First-principles data

Within r2SCAN+rVV10, the (100) surface of Ba4Si2Te5Se3 in P1 (ending in half a plane of Se over Ba2SiTe2 and TeSe, from the bulk band edges) is found to have a VBM depth below vacuum of 5.27 eV.